{"compound": "gaseous Ru(NH2)(hfac)(CO)2", "system": "name: amidodicarbonyl(hexafluoroacetylacetonato)ruthenium", "method": "ωB97X-D3(BJ)", "O-Ru-O angle [degrees]": 88}